crystal & symmetry & case & theory & remark & A$_{iso}$(²⁹Si) [MHz] & ²⁹Si anisotropic hyperfine parameter b (with A∥ = a + 2b) [MHz] \\
\hline
c-silicon & - & vanadium interstitial, charge +1, spin 2, about D2d symmetry, nucleus: Si with 4 Si at 2.35 to 2.36 Å, 6.1 Å from the atom with the most spin, mean of 8 alike & r²SCAN on HSE06 geometries & the ground state is unsure; the isotropic part lacks core polarization & -1.99 & -0.22 \\
4H-SiC & P63mc & P on C's site next to a vacancy of C, 4H polytype, charge 0, spin 1/2, on the hexagonal site of C and the quasi-cubic site of C, about Cs symmetry, nucleus: Si with 4 C at 1.88 to 1.90 Å, 3.11 Å from the atom with the most spin, mean of 2 alike & HSE & this charge is never the stable one; rough, as it's sensitive to the k-mesh; the isotropic part lacks core polarization & -8.05 & -2.38 \\